Computed values

[r2SCAN+D3(BJ)-ATM] Li2Ga2SiS6 (Cc): me* = 0.46 m₀